Computed values

| formula | case | theory | remark | ⁷¹Ga C_Q [MHz] |
|---|---|---|---|---|
| low-density amorphous InGaZnO4 (5.24 g/cm³) | Ga atom (bonded to 4 O; 3.63 Å from the defect) at interstitial H (charge -1; as H on metal; nearest metals In at 1.8 Å, In at 2.8 Å, Ga at 3.0 Å, Zn at 3.2 Å and In at 3.3 Å) | HSE06 on r²SCAN geometries | such values missed their lab check; a learned potential made the glass; usually not the lowest form at this charge; includes a lasting rearrangement of the glass | -14.4 |